Computed values

formula	case	functional	remark	ε(0/-2) relative to the valence band maximum of bixbyite In2O3 [eV]
interstitially incorporated O close to where an amorphous Al2O3 film meets bixbyite-phase In2O3(001)	2.7 Å into the amorphous Al2O3 from interface 2, bonded to 1 Al + 1 In + 1 O at charge +2, bonded to 2 Al + 2 In at charge -2	TASK	one site in one model; includes a wider rearrangement of the stack; the defect moves or rebonds away from this site; not converged with the cell's size; its depth differs with its charge; the same calculation in HSE06 missed its lab check	2.00